## monoclinic HfO2, vacancy–Ba complex (Va_O–Ba_Hf), charge state 0, at the O site coordinated by 3 Hf at 2.04–2.14 Å
r2SCAN results
Bader charge on a single O atom at 3.7 Å from the defect centre: -1.30 e
Bader charge on a single O atom at 3.8 Å from the defect centre: -1.36 e
Bader charge on a single O atom at 4.8 Å from the defect centre: -1.33 e

## low-cristobalite SiO2 (101) facet terminated by single silanols at 4.9/nm², surface O atom (bonded to Si, and to Sb of the adsorbate; 0.4 Å below the adsorbate-free surface's top heavy atom) beside the adsorbed product of the step O-SbCl2* + Se(SiMe3)2 → O-SbCl(Se(SiMe3))* + SiMe3Cl (earlier: SbCl3 binds at O-H and loses Cl as HCl), adsorbed at an areal density of 0.61/nm²
r2SCAN on r2SCAN+rVV10 geometries results
remark: the product may have lower forms
ground-state partial charge on O from Bader analysis: -1.47 e

## HfSiO4 [I41/amd], vacancy of O next to interstitial H, charge -1, atom: O with 1 Si at 1.62 Å and 2 Hf at 2.24 to 2.32 Å, 4.1 Å from the defect
r2SCAN results
remark: the vacancy's electrons may be shared out unevenly
ground-state q_Bader(O): -1.49 e
shift in the QTAIM atomic charge of O from its value in the defect-free crystal: -0.01 e

## bare w-ZnO(10-10), surface O atom (bonded to Mo of the adsorbate; 4.5 Å above the adsorbate-free surface's top heavy atom) beside reacted MoF6 (split into F5MoO (with O from the slab, on Zn) and F (on Zn)), adsorbed at an areal density of 0.75/nm²
r2SCAN on r2SCAN+rVV10 geometries results
remark: other products may be lower
ground-state partial charge on O from Bader analysis: -0.69 e

## hexagonal La2O3 [P-3m1], Sr on La's site, charge -1
r2SCAN results
average Bader charge of 3 O atoms 2.4 Å from the defect center: -1.38 e
Bader charge on a single O atom at 2.6 Å from the defect centre: -1.38 e
average Bader charge of 2 O atoms 2.8 Å from the defect center: -1.45 e
Bader charge on a single O atom at 2.9 Å from the defect centre: -1.45 e
Bader charge on a single O atom at 3.6 Å from the defect centre: -1.37 e
average Bader charge of 6 La atoms 3.8 Å from the defect center: 2.07 e

## MoN [No. 62], O at a vacancy trap on the N sublattice, O coordinated by 6 Mo and 3 N
r2SCAN results
Bader charge on O: -1.27 e
Bader atomic volume of oxygen: 9.4 Å3

## cubic Y2O3 [No. 206], Si–Ge complex (Si_Y–Ge_Y), charge state -2, at the Y site coordinated by 6 O at 2.25–2.33 Å
r2SCAN results
Bader charge on a single O atom at 1.5 Å from the defect centre: -1.57 e
Bader charge on a single O atom at 2.0 Å from the defect centre: -1.61 e
Bader charge on a single O atom at 2.1 Å from the defect centre: -1.60 e
average Bader charge of 2 O atoms 3.1 Å from the defect center: -1.42 e
average Bader charge of 2 Y atoms 3.2 Å from the defect center: 2.17 e
Bader charge on a single O atom at 3.4 Å from the defect centre: -1.43 e

## tetragonal SrTiO3, Ir atom occupying a Ti lattice site (Ir_Ti), defect charge of -1
r2SCAN results
average Bader charge of 6 O atoms 2.0 Å from the defect center: -1.21 e
average Bader charge of 8 Sr atoms 3.4 Å from the defect center: 1.62 e
average Bader charge of 3 Ti atoms 3.9 Å from the defect center: 2.27 e

## bare θ-TaN(0001), ending in Ta, O atom (bonded to 3 Ta of the surface; one of 2 alike) of reacted MoO2Cl2 (split into ClMo (on Ta), 2 × O (on Ta) and Cl (on Ta)), adsorbed at an areal density of 1.12/nm²
r2SCAN on r2SCAN+rVV10 geometries results
remark: the surface is metastable, as it has a lower form; other products may be lower
ground-state partial charge on O from Bader analysis: -1.20 e
O Bader charge (core-hole state, incl. hole charge): -0.78 e
ΔN_Bader of the adsorbate (core-hole state minus ground state, overestimates charge transfer): 0.65

## β-Ga2O3 [No. 12], Zn–S complex (Zn_Ga–S_O), charge +3, on the Ga site with 6 O at 1.94 to 2.08 Å and the O site with 4 Ga at 1.87 to 2.07 Å, atom: O with 1 S at 1.59 Å and 1 Ga at 1.93 Å, 1.6 Å from the defect
r2SCAN results
ground-state q_Bader(O): -1.28 e
shift in the QTAIM atomic charge of O from its value in the defect-free crystal: 0.02 e

## OH-terminated AlN(0001) with H2O replacing OH on one in four of the top Al atoms, surface O atom (bonded to Al, and to Si of the adsorbate; level with the adsorbate-free surface's top heavy atom) beside reacted SiH2Cl2 (split into ClH2Si (on O) and Cl (with no bond to the surface)), adsorbed at an areal density of 1.00/nm²
r2SCAN on r2SCAN+rVV10 geometries results
remark: the slab has an unscreened polarization field; the surface is metastable, as it has a lower form; other products may be lower
ground-state partial charge on O from Bader analysis: -1.63 e
O Bader charge (core-hole state, incl. hole charge): -0.92 e

## monoclinic ZrO2 [P21/c], Cl on O's site next to Ta on Zr's site, charge -2, on the O site with 3 Zr at 2.05 to 2.16 Å
r2SCAN results
average Bader charge of 2 O atoms 2.1 Å from the defect center: -1.27 e
Bader charge on a single O atom at 2.4 Å from the defect centre: -1.37 e
Bader charge on a single O atom at 2.6 Å from the defect centre: -1.31 e
Bader charge on a single O atom at 2.8 Å from the defect centre: -1.36 e
Bader charge on a single Zr atom at 2.9 Å from the defect centre: 2.59 e
Bader charge on a single O atom at 3.3 Å from the defect centre: -1.36 e